Calculated properties

Formula	Symmetry	System	Theory	Result
TiWTaC	P-6m2, hexagonal	-	DFT (PBEsol)	N(E) within ~0.2 eV of E_F 0.771 states/eV per atom
cubic rubidium telluride	-	-3% uniaxial strain along [001]	PET-OMAD-S (machine-learned potential)	mean atomic volume 49.4 Å³ per atom